Computed values

formula; space group; system; theory; remark; result
2D heterostructure SnSe/GaSe; -; -; r2SCAN+rVV10; -; "binding energy per unit area 16.7 meV Å⁻²; van der Waals gap 3.42 Å; interfacial dipole shift 0.0623 eV"
a-ZrO2/Sb interface; -; -; r2SCAN with HSE06 band edges; "a learned potential made the glass; doubtful"; hole Schottky barrier 3.33 eV
KYS2(0001) on a hexagonal MoTe2(0001) substrate; -; -; r2SCAN+rVV10; -; "interface separation energy 0.209 J m-2; shortest nearest-neighbor distance across the interface 3.45 Å; interface dipole (ID) -1.84 eV"
Ca4Bi2O(001) on top of InSe(0001) [P-6m2]; -; -; r2SCAN+rVV10 with HSE06 band edges; -; "valence-band edge of Ca4Bi2O above that of InSe 1.50 eV; conduction-band edge of Ca4Bi2O above that of InSe 1.32 eV"
L12 ScAl3; Pm-3m; -; r²SCAN; -; magnetic moment per atom 0.00 μ_B/atom
GdSb(100) on a ZrN(100) substrate, coincidence cell 2; -; -; r2SCAN+rVV10; -; "interface separation energy 1.49 J m-2; shortest nearest-neighbor distance across the interface 2.66 Å; contact potential difference Φ(GdSb) − Φ(ZrN) 1.94 eV"
tetragonal YSi2(001) on a rhombohedral MoS2(0001) substrate; -; -; r2SCAN+rVV10; -; "shortest nearest-neighbor distance across the interface 2.88 Å; interface dipole (ID) -0.127 eV"
I-42d CdSiAs2(101) on F-43m AlSb(100); -; -; r2SCAN+rVV10; -; "interface separation energy 1.08 J m-2; shortest nearest-neighbor distance across the interface 2.45 Å; interface dipole (ID) -0.212 eV"
Re(10-10) on a GeSe(100) substrate; -; -; r2SCAN+rVV10; -; "shortest nearest-neighbor distance across the interface 2.42 Å; interface dipole (ID) 0.752 eV"
ordered ZnSe0.25S0.75; R3m; -; r2SCAN, without spin-orbit coupling, averaged at 300 K, over all directions; -; direction-averaged hole mass 0.90 m_0
ZnSe(100) on a SrO2(001) substrate; -; -; r2SCAN+rVV10; -; "interface separation energy 0.438 J m-2; shortest nearest-neighbor distance across the interface 2.16 Å; interface dipole (ID) 1.24 eV"
Ca2MgNi16; R3m; (01-11) surface; r²SCAN; -; γ_surf 1.87 J m-2
Gd3NbO7(010) on top of triclinic HfZrO4(001) [baddeleyite (001)], coincidence cell 2; -; -; r2SCAN+rVV10 with HSE06 band edges; 4f levels left out; "valence-band edge of Gd3NbO7 above that of HfZrO4 1.51 eV; conduction-band edge of Gd3NbO7 above that of HfZrO4 0.398 eV"
Ag2SO4(011) on top of ZnAl2O4(110); -; -; r2SCAN+rVV10 with HSE06 band edges; -; "valence-band edge of Ag2SO4 above that of ZnAl2O4 0.501 eV; conduction-band edge of Ag2SO4 above that of ZnAl2O4 -2.38 eV"
cubic NbN(100) on a ThN(111) substrate; -; -; r2SCAN+rVV10; -; "interface separation energy 2.67 J m-2; shortest nearest-neighbor distance across the interface 2.47 Å; contact potential difference Φ(NbN) − Φ(ThN) -0.600 eV"
SiGe(110) on top of InSb(110); -; -; r2SCAN+rVV10 with HSE06 band edges; -; valence-band edge of SiGe above that of InSb 0.428 eV